At the PBEsol level, a Sc6Ru5Ge(001) slab in Immm, orthorhombic (20.2-Å-thick slab) shows a density of states N(E) averaged over approximately E_F ± 0.2 eV of 0.645 states/eV per atom.
At the PET-OMat-S (machine-learned potential) level, YSc2Ni3 in P4/mmm, tetragonal shows an E_f of -0.45 eV/atom.
At the mBEEF level, a Sr2GeNAs(010) slab in P2_1/m, monoclinic (7.9-Å-thick slab) shows a calculated VBM–CBM gap of 0.43 eV.
According to r2SCAN, a neutral vacant La site in LaTa2Ir2 in I4/mmm, tetragonal (25 atoms per supercell, pure elements as reference) has an E_f of 4.20 eV.
According to MS-B86bl, a neutral vacant Zn site in Zn2TiO4 in Fd-3m, cubic (28 atoms per supercell, pure elements as reference) (remark: doubtful: it includes the strain energy of another functional's geometry) has an E_f of 5.01 eV.
At the DD-r²SCANH level, Lu substituting for Y in YScO4 in Cm (1 in 4) shows a calculated largest energy gap near the Fermi level of 6.482 eV and a calculated highest occupied to lowest unoccupied eigenvalue gap of 6.482 eV.
According to r2SCAN, a Pt8Te(001) slab in I4/mmm, tetragonal (7.9-Å-thick slab) has a γ_surf of 1.59 J/m2.
According to r2SCAN, F incorporated on the O sublattice in Sr2CuO2Cl in R-3m, rhombohedral (1 of 8 replaced) has a calculated largest energy gap near the Fermi level of 0.994 eV and a calculated highest occupied to lowest unoccupied eigenvalue gap of 0.994 eV.
At the PBEsol level, KAuCl2 in C2/m (remark: without LO-TO splitting) shows a highest optical phonon frequency at Γ of 348 cm⁻¹.
According to HSE06, neutral antisite As on the Rh sublattice (12-fold site) in SrRh6SiAs3 in P-6m2, hexagonal (33 atoms/cell) has a density of states N(E) averaged over approximately E_F ± 0.4 eV of 0.346 states/eV per atom.
According to r2SCAN, O incorporated on the N sublattice (site 2 of 2) in Al8C3N4 in R-3m, rhombohedral (1 of 12 replaced) (remark: doubtful) has an energy of substitution of -0.61 eV.
According to HSE06+D3, TeP2O6ClF in P3, trigonal (remark: doubtful) has a conduction-band effective mass of 1.16 mₑ.